Relaxed structures from a DFT study of these cases:
- Zn on Ga's site with added H near the interface of Al2O3 on GaN(0001)
- Zn on Ga's site near the interface of Al2O3 on GaN(0001)

They can include metastable forms and reference structures, such as a clean host or a free molecule. Learned potentials proposed many of the starting structures, and made any amorphous part.

A periodic cell (Al52Ga74H5N75O79Zn), relaxed in r2SCAN:
286
Lattice="11.4785 0 0 -0.4415 11.47 0 -0.3313 -0.3754 23.6772" pbc="T T T"
N 7.869 5.498 0.032
N 0.801 10.088 0.031
N 8.748 2.458 0.103
N 2.532 4.009 0.07
N 10.959 4.786 0.118
N 6.973 8.552 0.142
N 6.551 0.174 0.216
N 0.341 1.687 0.18
N 4.757 6.264 0.161
N 1.689 7.062 0.242
N 3.914 9.365 0.183
N 10.053 7.832 0.287
N 9.163 10.889 0.279
Ga 5.172 1.486 0.656
Ga 2.163 2.198 0.687
Ga 7.363 3.739 0.666
Ga 4.318 4.468 0.742
Ga 2.552 10.627 0.735
Ga 8.309 0.734 0.844
Ga 10.482 3.009 0.763
Ga 1.23 5.244 0.794
Ga 9.583 6.004 0.798
Ga 6.563 6.75 0.765
Ga 3.488 7.57 0.805
Ga 0.35 8.357 0.828
Ga 5.682 9.83 0.81
Ga 10.974 11.337 0.792
Ga 8.693 9.083 0.88
N 5.204 1.448 2.643
N 2.117 2.209 2.655
N 10.512 2.973 2.714
N 7.407 3.732 2.665
N 4.315 4.49 2.704
N 1.235 5.266 2.736
N 9.622 6.016 2.747
N 6.539 6.788 2.724
N 3.445 7.557 2.739
N 5.668 9.857 2.744
N 2.553 10.625 2.701
N 10.965 11.375 2.734
N 8.3 0.694 2.77
N 0.364 8.333 2.762
N 8.735 9.091 2.8
Ga 3.447 0.954 3.305
Ga 5.652 3.22 3.321
Ga 4.771 6.272 3.35
Ga 3.892 9.349 3.336
Ga 6.519 0.187 3.355
Ga 0.363 1.698 3.353
Ga 8.738 2.487 3.364
Ga 2.555 3.98 3.353
Ga 10.951 4.75 3.383
Ga 7.85 5.501 3.354
Ga 1.681 7.045 3.388
Ga 10.069 7.803 3.386
Ga 6.97 8.568 3.397
Ga 0.805 10.113 3.397
Ga 9.19 10.884 3.393
N 6.527 0.182 5.305
N 3.448 0.967 5.257
N 0.358 1.69 5.309
N 8.751 2.47 5.321
N 5.657 3.232 5.281
N 2.547 3.985 5.312
N 10.952 4.746 5.336
N 7.857 5.517 5.304
N 4.767 6.289 5.304
N 1.673 7.042 5.333
N 10.073 7.807 5.332
N 6.982 8.583 5.339
N 3.903 9.34 5.282
N 9.196 10.877 5.338
N 0.814 10.11 5.35
Ga 2.608 10.646 5.849
Ga 5.205 1.459 5.932
Ga 7.419 3.739 5.946
Ga 4.322 4.499 5.919
Ga 6.538 6.793 5.945
Ga 3.438 7.565 5.939
Ga 5.656 9.866 5.946
Ga -0.075 -0.088 6.001
Ga 8.3 0.681 5.951
Ga 2.112 2.201 5.962
Ga 10.521 2.959 5.98
Ga 1.232 5.262 5.987
Ga 9.619 6.021 5.958
Ga 0.355 8.321 5.998
Ga 8.759 9.088 5.972
N 2.763 10.71 7.793
N 11.353 -0.063 7.933
N 8.273 0.679 7.904
N 5.198 1.474 7.88
N 2.097 2.193 7.928
N 10.524 2.949 7.941
N 7.418 3.737 7.895
N 4.314 4.509 7.865
N 9.589 5.987 7.908
N 6.538 6.809 7.891
N 3.421 7.572 7.893
N 0.313 8.226 7.923
N 8.769 9.084 7.925
N 5.652 9.877 7.895
N 1.222 5.248 7.959
H 1.794 10.491 7.987
Ga 6.507 0.205 8.547
Ga 8.741 2.454 8.537
Ga 5.647 3.246 8.501
Ga 2.569 3.975 8.539
Ga 4.765 6.297 8.484
Ga 6.987 8.609 8.513
Ga 3.906 9.332 8.538
Ga 3.463 0.996 8.585
Ga 0.346 1.652 8.636
Ga 10.908 4.739 8.577
Ga 7.832 5.517 8.557
Ga 1.666 7.053 8.582
Ga 10.04 7.734 8.581
Ga 9.155 10.898 8.571
Zn 0.292 9.922 8.867
N 5.628 3.25 10.428
N 4.776 6.319 10.408
N 6.985 8.663 10.446
N 6.48 0.246 10.494
N 3.395 0.917 10.53
N 8.736 2.447 10.477
N 2.599 3.966 10.504
N 7.806 5.527 10.521
N 10.063 7.74 10.545
N 3.843 9.374 10.469
N 9.212 10.885 10.53
N 0.341 1.627 10.639
N 10.872 4.738 10.555
N 1.691 7.02 10.571
N 0.77 9.996 10.73
Ga 1.222 5.206 11.006
Ga 10.471 2.924 11.142
Ga 7.389 3.713 11.051
Ga 4.374 4.554 11.067
Ga 6.506 6.867 11.07
Ga 3.481 7.584 11.085
Ga 8.772 9.104 11.094
Ga 5.627 9.921 11.056
Ga 8.271 0.666 11.176
Ga 5.144 1.516 11.168
Ga 2.119 2.205 11.207
Ga 2.519 10.604 11.209
Ga 9.527 6.009 11.278
Ga 0.332 8.208 11.309
Ga -0.53 11.281 11.366
H 8.291 0.612 12.71
O 1.098 5.026 12.84
O 6.584 7.389 12.834
O 4.795 1.929 12.942
O 7.317 3.366 12.875
O 4.771 4.775 12.912
O 3.883 7.509 12.886
O 9.078 8.967 12.928
O 5.33 9.999 12.871
O 1.835 2.449 13.048
O 10.392 2.998 13.084
O 9.03 6.13 13.138
O 2.553 10.846 13.099
O 0.215 7.844 13.203
O -0.293 10.749 13.167
Al 5.603 3.305 13.742
Al 8.143 7.676 13.665
Al 0.506 3.586 13.793
Al 5.295 8.387 13.805
Al 8.725 2.899 13.889
Al 4.031 6.067 13.912
Al 4.166 10.902 13.935
Al 0.839 6.368 13.954
Al 10.563 9.207 14.099
Al 1.135 11.145 14.33
Al 2.839 2.403 14.532
O 8.657 1.325 14.753
O -0.293 5.227 14.833
O 2.435 6.191 14.761
Al 9.338 5.735 14.916
O 6.964 8.623 14.856
O 5.535 0.471 15.013
O 4.121 3.593 14.995
O 4.251 9.425 14.97
O 5.082 6.858 15.06
O 9.64 7.625 15.109
O 0.431 0.786 15.217
O 3.047 0.75 15.228
O 6.652 2.975 15.224
O 8.973 4.016 15.187
O 0.718 9.625 15.246
O 9.439 10.244 15.248
Al 10.153 0.502 15.376
O 1.359 3.152 15.361
Al 7.024 1.172 15.592
O 7.528 5.941 15.656
Al 7.95 9.641 15.955
Al 6.499 7.317 16.125
Al 7.458 4.221 16.289
Al 4.498 0.846 16.5
Al 2.429 6.497 16.506
Al 0.624 1.986 16.649
Al -0.154 5.074 16.636
O 7.241 11.094 16.566
Al 4.341 3.963 16.724
Al 4.074 9.165 16.66
O 10.317 1.459 16.845
O 0.748 6.515 16.883
O 2.596 8.218 16.852
Al 0.979 9.09 16.897
O 9.732 5.829 16.967
Al 9.616 7.614 17.025
O 7.964 8.27 17.091
O 6.144 1.45 17.208
O 3.808 2.371 17.283
O 5.328 8.058 17.348
O 5.919 4.526 17.366
O 3.226 5.215 17.414
O 10.768 8.9 17.442
O 0.006 3.568 17.514
O 3.979 10.758 17.461
O 8.498 3.825 17.776
Al 9.542 2.459 18.035
Al 7.135 0.374 18.083
O 1.504 1.406 18.137
O 1.558 9.857 18.477
Al 9.06 5.365 18.699
O 8.484 1.189 18.767
Al 3.295 2.323 18.973
O 9.695 7.227 19.011
Al 5.073 7.68 19.062
Al 10.268 9.304 19.122
Al 1.531 -0.02 19.211
Al 5.892 4.64 19.196
O 5.902 10.797 19.256
O -0.632 11.023 19.31
Al 0.309 3.47 19.385
O 2.136 3.683 19.356
Al 2.927 5.325 19.372
O 4.648 6.014 19.418
O 3.748 8.814 19.427
O 8.679 10.125 19.351
Al 4.089 10.654 19.36
O 10.555 2.202 19.503
O 10.705 4.963 19.453
O 1.672 6.645 19.453
O 3.395 0.604 19.601
Al 9.859 0.502 19.678
O 4.809 3.273 19.668
O 7.533 5.212 19.703
Al 1.945 8.448 19.651
Al -0.196 6.669 19.819
O 6.501 8.095 19.933
Al 7.112 9.69 19.863
O 0.116 8.505 20.081
O 1.581 -0.28 21.138
O 6.735 2.085 21.337
O 0.535 3.62 21.309
O 3.045 5.143 21.299
O 3.98 10.623 21.324
O 9.325 0.629 21.411
O 3.405 2.288 21.546
Al 5.243 2.941 21.549
O 5.808 4.773 21.526
O 2.043 8.649 21.471
O 8.964 3.858 21.575
Al 7.605 5.132 21.646
O 10.791 6.32 21.559
O 7.243 9.759 21.633
Al 3.167 0.459 21.673
O 8.027 6.92 21.72
O 4.834 7.643 21.739
O 10.026 9.263 21.735
Al 0.478 9.591 21.763
Al 8.35 2.133 21.893
Al 2.236 3.646 21.858
Al 10.609 4.519 21.913
Al 6.637 8.068 21.883
Al 4.481 5.897 21.977
Al 3.669 9.004 22.006
Al 9.633 7.526 22.139
Al 8.766 10.478 22.139
H -0.016 1.289 22.836
H 6.259 -0.229 22.872
H 1.351 6.713 22.899
N 3.099 0.513 23.645
N 5.267 2.868 23.638

A periodic cell (Al52Ga74H5N75O79Zn), relaxed in r2SCAN:
286
Lattice="11.4785 0 0 -0.4415 11.47 0 -0.3313 -0.3754 23.6772" pbc="T T T"
N 7.863 5.497 0.035
N 0.796 10.087 0.031
N 8.742 2.458 0.104
N 2.529 4.006 0.075
N 10.956 4.786 0.116
N 6.964 8.552 0.144
N 6.542 0.172 0.224
N 0.339 1.687 0.184
N 4.752 6.264 0.164
N 1.688 7.06 0.242
N 3.909 9.364 0.183
N 10.047 7.831 0.285
N 9.156 10.888 0.281
Ga 5.163 1.484 0.667
Ga 2.163 2.195 0.691
Ga 7.358 3.738 0.671
Ga 4.315 4.468 0.748
Ga 2.55 10.627 0.734
Ga 8.301 0.734 0.842
Ga 10.476 3.01 0.76
Ga 1.226 5.242 0.795
Ga 9.579 6.002 0.798
Ga 6.558 6.749 0.769
Ga 3.485 7.572 0.812
Ga 0.346 8.353 0.822
Ga 5.673 9.827 0.82
Ga 10.969 11.336 0.79
Ga 8.685 9.079 0.876
N 5.19 1.443 2.656
N 2.12 2.204 2.659
N 10.504 2.975 2.711
N 7.401 3.728 2.672
N 4.312 4.489 2.71
N 1.232 5.261 2.736
N 9.615 6.013 2.747
N 6.534 6.785 2.728
N 3.441 7.561 2.747
N 2.55 10.623 2.696
N 10.96 11.373 2.735
N 8.288 0.694 2.769
N 0.359 8.324 2.755
N 8.724 9.085 2.796
N 5.655 9.855 2.755
Ga 3.437 0.938 3.333
Ga 0.362 1.706 3.335
Ga 5.645 3.215 3.33
Ga 6.509 0.185 3.362
Ga 8.732 2.484 3.368
Ga 2.554 3.976 3.356
Ga 10.946 4.751 3.381
Ga 7.844 5.497 3.358
Ga 4.766 6.273 3.355
Ga 1.679 7.04 3.387
Ga 10.062 7.801 3.381
Ga 6.959 8.566 3.401
Ga 3.876 9.355 3.364
Ga 0.81 10.101 3.378
Ga 9.174 10.879 3.374
N 6.519 0.178 5.312
N 3.429 0.939 5.288
N 0.358 1.698 5.292
N 8.75 2.463 5.329
N 5.65 3.223 5.291
N 2.546 3.98 5.315
N 10.949 4.751 5.336
N 7.853 5.511 5.309
N 4.762 6.288 5.308
N 1.672 7.034 5.33
N 10.063 7.803 5.327
N 6.971 8.583 5.344
N 3.876 9.351 5.311
N 0.81 10.082 5.325
N 9.183 10.871 5.321
Ga 5.188 1.448 5.947
Ga 4.321 4.498 5.923
Ga 6.533 6.79 5.947
Ga 3.434 7.566 5.949
Ga -0.498 11.356 5.864
Ga 8.285 0.672 5.955
Ga 2.112 2.198 5.967
Ga 10.521 2.971 5.973
Ga 7.413 3.733 5.952
Ga 1.233 5.259 5.987
Ga 9.613 6.024 5.966
Ga 0.347 8.303 5.992
Ga 8.75 9.084 5.966
Ga 5.637 9.863 5.957
Ga 2.564 10.63 5.975
H 10.485 0.819 7.499
N 11.179 0.131 7.819
N 8.284 0.663 7.92
N 5.181 1.463 7.892
N 2.121 2.209 7.934
N 10.527 2.964 7.95
N 7.419 3.736 7.902
N 4.321 4.516 7.868
N 9.597 6.015 7.915
N 6.538 6.805 7.892
N 3.423 7.578 7.899
N 0.32 8.261 7.913
N 8.758 9.067 7.92
N 5.641 9.877 7.904
N 2.577 10.661 7.893
N 1.223 5.249 7.96
Ga 5.64 3.238 8.505
Ga 2.587 3.988 8.547
Ga 4.764 6.306 8.488
Ga 6.968 8.601 8.516
Ga 3.861 9.376 8.533
Ga 6.499 0.205 8.551
Ga 3.435 0.925 8.587
Ga 8.735 2.455 8.553
Ga 10.903 4.763 8.579
Ga 7.841 5.524 8.559
Ga 1.667 7.055 8.569
Ga 10.075 7.777 8.59
Ga 9.118 10.812 8.633
Ga 0.417 1.75 8.697
Zn 0.922 9.961 8.692
N 5.635 3.258 10.431
N 4.781 6.325 10.412
N 6.991 8.665 10.448
N 6.489 0.249 10.499
N 3.403 0.928 10.547
N 8.743 2.45 10.488
N 2.604 3.977 10.511
N 7.815 5.533 10.523
N 10.07 7.75 10.547
N 3.85 9.382 10.48
N 9.216 10.88 10.549
N 10.877 4.745 10.556
N 1.694 7.032 10.56
N 0.358 1.644 10.655
N 0.798 10.021 10.659
Ga 1.226 5.222 11.006
Ga 7.393 3.722 11.056
Ga 4.381 4.562 11.071
Ga 6.511 6.868 11.073
Ga 3.486 7.593 11.084
Ga 8.774 9.096 11.111
Ga 5.63 9.921 11.056
Ga 8.273 0.67 11.188
Ga 5.153 1.522 11.168
Ga 2.145 2.219 11.234
Ga 10.474 2.936 11.155
Ga 2.533 10.616 11.228
Ga 9.536 6.02 11.279
Ga 0.339 8.244 11.27
Ga -0.503 11.265 11.322
H 8.303 0.612 12.72
O 1.097 5.039 12.839
O 6.591 7.385 12.838
O 4.812 1.934 12.941
O 7.32 3.378 12.88
O 4.77 4.779 12.916
O 3.884 7.508 12.887
O 9.076 8.968 12.937
O 5.347 9.993 12.875
O 1.838 2.469 13.068
O 10.392 3.008 13.088
O 9.036 6.132 13.14
O -0.27 10.742 13.134
O 2.566 10.857 13.117
O 0.221 7.864 13.183
Al 5.603 3.312 13.744
Al 8.146 7.673 13.673
Al 0.502 3.606 13.801
Al 5.301 8.379 13.806
Al 8.724 2.905 13.893
Al 4.025 6.068 13.918
Al 0.835 6.387 13.943
Al 4.184 10.89 13.933
Al 10.572 9.216 14.084
Al 1.134 11.16 14.325
Al 2.823 2.422 14.563
O 8.648 1.331 14.756
O -0.293 5.238 14.829
O 2.425 6.203 14.764
Al 9.339 5.736 14.919
O 6.966 8.62 14.86
O 5.522 0.474 15.018
O 4.115 3.608 15.002
O 4.258 9.419 14.972
O 5.083 6.855 15.062
O 9.645 7.624 15.111
O 0.413 0.803 15.191
O 6.647 2.981 15.229
O 8.978 4.016 15.194
O 0.716 9.645 15.246
O 9.44 10.246 15.238
O 3.022 0.773 15.254
Al 10.141 0.505 15.374
O 1.341 3.172 15.38
Al 7.015 1.176 15.594
O 7.529 5.942 15.655
Al 7.954 9.641 15.954
Al 6.499 7.317 16.129
Al 7.46 4.223 16.295
Al 4.486 0.849 16.505
Al 2.418 6.496 16.512
Al 0.613 1.978 16.649
Al -0.159 5.059 16.633
O 7.241 11.095 16.563
Al 4.345 3.972 16.731
Al 4.069 9.162 16.661
O 2.583 8.222 16.849
O 10.313 1.437 16.854
O 0.746 6.488 16.911
Al 0.979 9.117 16.899
O 9.73 5.825 16.968
Al 9.621 7.611 17.024
O 7.968 8.271 17.092
O 6.138 1.447 17.211
O 3.808 2.381 17.289
O 5.324 8.056 17.35
O 5.922 4.532 17.373
O 3.231 5.223 17.419
O 10.772 8.901 17.442
O -0.028 3.553 17.52
O 3.971 10.757 17.46
O 8.496 3.823 17.78
Al 9.551 2.462 18.037
Al 7.136 0.375 18.083
O 1.498 1.403 18.131
O 1.558 9.865 18.482
Al 9.059 5.363 18.701
O 8.482 1.192 18.768
Al 3.299 2.329 18.978
O 9.697 7.227 19.01
Al 5.069 7.68 19.065
Al 10.264 9.303 19.122
Al 1.525 -0.015 19.215
Al 5.892 4.643 19.202
O 5.899 10.797 19.253
O -0.636 11.021 19.315
Al 0.305 3.467 19.392
O 2.13 3.685 19.351
Al 2.925 5.326 19.375
O 4.646 6.015 19.426
O 3.744 8.815 19.425
O 8.675 10.124 19.351
Al 4.085 10.656 19.359
O 10.554 2.198 19.513
O 10.702 4.96 19.461
O 1.673 6.647 19.462
O 3.393 0.609 19.602
Al 9.854 0.501 19.68
O 4.807 3.276 19.673
O 7.533 5.213 19.708
Al 1.942 8.45 19.652
Al -0.194 6.669 19.817
O 6.498 8.095 19.936
Al 7.107 9.69 19.864
O 0.114 8.507 20.081
O 1.578 -0.276 21.14
O 6.729 2.085 21.34
O 0.535 3.62 21.313
O 3.042 5.14 21.303
O 3.977 10.624 21.323
O 9.318 0.628 21.413
O 3.402 2.289 21.547
O 5.805 4.773 21.531
O 2.039 8.654 21.472
Al 5.239 2.941 21.555
O 8.96 3.858 21.578
O 10.789 6.322 21.559
O 7.237 9.759 21.635
Al 3.165 0.46 21.674
Al 7.602 5.132 21.65
O 8.021 6.921 21.723
O 4.829 7.643 21.74
O 10.022 9.264 21.735
Al 0.474 9.593 21.762
Al 8.346 2.133 21.893
Al 2.234 3.646 21.865
Al 10.607 4.521 21.91
Al 6.631 8.068 21.885
Al 4.477 5.897 21.98
Al 3.666 9.005 22.007
Al 9.629 7.526 22.137
Al 8.76 10.477 22.141
H -0.015 1.29 22.84
H 6.245 -0.233 22.879
H 1.355 6.709 22.899
N 3.096 0.511 23.645
N 5.262 2.866 23.646

A periodic cell (Al52Ga74H5N75O79Zn), relaxed in r2SCAN:
286
Lattice="11.4785 0 0 -0.4415 11.47 0 -0.3313 -0.3754 23.6772" pbc="T T T"
N 7.861 5.501 0.034
N 0.793 10.09 0.033
N 8.74 2.46 0.105
N 2.525 4.009 0.074
N 10.953 4.789 0.119
N 6.963 8.557 0.146
N 6.54 0.175 0.224
N 0.336 1.689 0.185
N 4.748 6.267 0.166
N 1.684 7.065 0.248
N 3.904 9.368 0.187
N 10.045 7.836 0.29
N 9.155 10.891 0.283
Ga 5.16 1.486 0.668
Ga 2.158 2.197 0.697
Ga 7.355 3.741 0.671
Ga 4.311 4.471 0.747
Ga 2.543 10.63 0.743
Ga 8.3 0.736 0.847
Ga 10.475 3.011 0.765
Ga 1.224 5.245 0.798
Ga 9.576 6.006 0.801
Ga 6.556 6.753 0.769
Ga 3.481 7.575 0.816
Ga 0.343 8.36 0.833
Ga 5.67 9.831 0.823
Ga 10.967 11.339 0.797
Ga 8.684 9.085 0.883
N 5.187 1.444 2.655
N 2.113 2.204 2.664
N 10.503 2.975 2.714
N 7.397 3.731 2.668
N 4.308 4.491 2.707
N 1.229 5.265 2.737
N 9.614 6.016 2.748
N 6.532 6.789 2.727
N 2.54 10.623 2.706
N 10.957 11.375 2.738
N 8.288 0.695 2.771
N 3.438 7.563 2.75
N 0.356 8.333 2.767
N 8.724 9.092 2.803
N 5.651 9.857 2.756
Ga 3.434 0.939 3.335
Ga 5.642 3.217 3.327
Ga 6.508 0.187 3.363
Ga 0.355 1.701 3.353
Ga 8.728 2.487 3.366
Ga 2.55 3.977 3.355
Ga 10.944 4.751 3.383
Ga 7.842 5.5 3.356
Ga 4.764 6.274 3.354
Ga 1.675 7.045 3.391
Ga 10.06 7.804 3.387
Ga 6.958 8.569 3.402
Ga 3.871 9.358 3.366
Ga 0.797 10.114 3.411
Ga 9.179 10.886 3.392
N 6.518 0.18 5.31
N 3.428 0.939 5.29
N 0.35 1.698 5.306
N 8.743 2.469 5.321
N 5.647 3.224 5.286
N 2.544 3.98 5.313
N 10.945 4.749 5.335
N 7.85 5.513 5.306
N 4.763 6.287 5.306
N 1.669 7.036 5.335
N 10.063 7.804 5.333
N 6.971 8.584 5.342
N 3.874 9.351 5.313
N 9.181 10.88 5.335
N 0.787 10.104 5.357
Ga 5.188 1.448 5.942
Ga 7.409 3.735 5.946
Ga 4.317 4.497 5.92
Ga 6.533 6.792 5.945
Ga 3.436 7.564 5.945
Ga 11.383 -0.074 5.99
Ga 8.288 0.68 5.957
Ga 2.106 2.197 5.966
Ga 10.511 2.963 5.975
Ga 1.229 5.255 5.984
Ga 9.612 6.021 5.961
Ga 0.346 8.307 5.995
Ga 8.75 9.09 5.967
Ga 5.639 9.866 5.954
Ga 2.562 10.631 5.974
N 11.354 -0.044 7.931
N 8.283 0.67 7.909
N 5.184 1.459 7.888
N 2.1 2.192 7.929
N 10.516 2.963 7.937
N 7.417 3.736 7.895
N 4.317 4.507 7.866
N 9.599 6.01 7.91
N 6.545 6.808 7.891
N 3.433 7.566 7.895
N 0.337 8.243 7.939
N 8.772 9.087 7.918
N 5.652 9.872 7.9
N 2.608 10.645 7.908
N 1.226 5.238 7.955
Zn 0.792 10.09 8.409
Ga 6.509 0.199 8.54
Ga 8.739 2.448 8.529
Ga 5.641 3.233 8.494
Ga 2.578 3.964 8.535
Ga 7.843 5.52 8.549
Ga 4.772 6.296 8.481
Ga 6.99 8.609 8.504
Ga 3.875 9.36 8.521
Ga 3.432 0.927 8.565
Ga 0.347 1.671 8.61
Ga 10.907 4.751 8.567
Ga 1.682 7.042 8.557
Ga 10.069 7.778 8.566
Ga 9.194 10.882 8.558
N 5.637 3.253 10.423
N 4.786 6.314 10.407
N 7.007 8.654 10.441
N 6.488 0.243 10.494
N 3.412 0.931 10.531
N 8.741 2.447 10.473
N 2.611 3.953 10.504
N 7.811 5.522 10.516
N 1.716 6.989 10.55
N 10.053 7.727 10.529
N 3.885 9.357 10.47
N 9.206 10.881 10.518
N 0.348 1.644 10.626
N 10.878 4.742 10.551
Ga 7.393 3.712 11.045
Ga 1.235 5.182 10.998
Ga 5.662 9.911 11.049
N 0.832 9.968 10.97
Ga 10.469 2.936 11.135
Ga 4.383 4.552 11.063
Ga 6.515 6.862 11.065
Ga 3.496 7.577 11.081
Ga 8.784 9.101 11.088
Ga 8.268 0.671 11.169
Ga 5.162 1.526 11.159
Ga 2.132 2.201 11.214
Ga 0.315 8.097 11.238
Ga 2.654 10.632 11.202
Ga -0.143 -0.127 11.307
Ga 9.522 5.998 11.272
H 0.793 10.008 12.013
H 8.318 0.612 12.703
O 1.099 5.025 12.835
O 6.593 7.387 12.829
O 4.813 1.931 12.934
O 7.319 3.372 12.872
O 4.771 4.775 12.911
O 3.887 7.508 12.885
O 9.088 8.973 12.923
O 5.353 9.993 12.867
O 1.832 2.448 13.055
O 10.389 3.001 13.078
O 9.037 6.135 13.135
O 2.582 10.863 13.112
O 0.222 7.845 13.173
O -0.281 10.777 13.153
Al 5.604 3.309 13.738
Al 8.15 7.68 13.66
Al 0.498 3.593 13.791
Al 5.305 8.377 13.801
Al 8.723 2.904 13.886
Al 4.031 6.065 13.912
Al 0.839 6.372 13.944
Al 4.198 10.889 13.931
Al 10.562 9.214 14.099
Al 1.146 11.185 14.357
Al 2.824 2.424 14.55
O 8.643 1.332 14.752
O -0.295 5.234 14.826
O 2.432 6.197 14.756
Al 9.338 5.738 14.915
O 6.97 8.623 14.851
O 5.517 0.482 15.019
O 4.115 3.604 14.997
O 4.27 9.421 14.969
O 5.087 6.855 15.056
O 9.648 7.634 15.104
O 0.41 0.804 15.217
O 6.644 2.984 15.225
O 8.972 4.019 15.184
O 0.714 9.643 15.237
O 9.435 10.254 15.239
O 3.014 0.775 15.253
Al 10.135 0.514 15.385
O 1.343 3.168 15.365
Al 7.012 1.183 15.594
O 7.531 5.947 15.653
Al 7.949 9.646 15.952
Al 6.5 7.32 16.125
Al 7.455 4.228 16.288
Al 4.484 0.855 16.508
Al 2.425 6.505 16.502
Al -0.154 5.079 16.631
O 7.236 11.099 16.562
Al 0.611 1.997 16.656
Al 4.339 3.974 16.728
Al 4.075 9.169 16.66
O 2.592 8.229 16.838
O 10.302 1.467 16.852
O 0.744 6.525 16.875
Al 0.976 9.1 16.893
O 9.732 5.833 16.961
Al 9.618 7.618 17.024
O 7.964 8.274 17.086
O 6.137 1.454 17.211
O 3.804 2.384 17.29
O 5.327 8.06 17.346
O 5.917 4.535 17.368
O 3.221 5.226 17.412
O 10.765 8.911 17.436
O 0 3.576 17.516
O 3.972 10.762 17.458
O 8.492 3.834 17.775
Al 9.529 2.466 18.044
Al 7.129 0.375 18.083
O 1.492 1.41 18.135
O 1.552 9.863 18.474
Al 9.055 5.373 18.699
O 8.474 1.193 18.772
Al 3.299 2.333 18.984
O 9.692 7.233 19.003
Al 5.068 7.684 19.063
Al 10.263 9.311 19.119
Al 1.525 -0.013 19.21
Al 5.888 4.647 19.2
O 8.672 10.13 19.347
O 5.895 10.798 19.254
O -0.638 11.029 19.31
Al 0.304 3.476 19.388
O 2.131 3.69 19.354
Al 2.921 5.332 19.375
O 4.642 6.018 19.418
O 3.74 8.817 19.419
Al 4.082 10.657 19.361
O 10.547 2.209 19.506
O 10.699 4.97 19.453
O 1.665 6.651 19.451
O 3.39 0.609 19.597
Al 9.853 0.507 19.681
O 4.808 3.278 19.672
O 7.53 5.219 19.705
Al 1.937 8.454 19.651
Al -0.202 6.675 19.82
O 6.495 8.1 19.935
Al 7.106 9.694 19.866
O 0.11 8.511 20.079
O 1.575 -0.276 21.137
O 6.729 2.09 21.338
O 0.53 3.627 21.309
O 3.038 5.147 21.302
O 3.971 10.625 21.323
O 9.318 0.632 21.413
O 3.397 2.291 21.542
O 5.802 4.779 21.528
O 2.036 8.654 21.47
Al 5.238 2.945 21.556
O 8.958 3.862 21.577
O 10.782 6.325 21.56
O 7.237 9.764 21.635
Al 3.16 0.462 21.678
Al 7.599 5.137 21.652
O 8.019 6.926 21.723
O 4.826 7.647 21.74
O 10.02 9.267 21.735
Al 0.471 9.596 21.766
Al 8.344 2.137 21.896
Al 2.23 3.65 21.863
Al 10.603 4.524 21.916
Al 6.628 8.073 21.888
Al 4.474 5.902 21.983
Al 3.66 9.007 22.013
Al 9.626 7.531 22.144
Al 8.76 10.482 22.144
H -0.018 1.291 22.841
H 6.245 -0.23 22.88
H 1.348 6.717 22.905
N 3.091 0.514 23.647
N 5.259 2.868 23.642
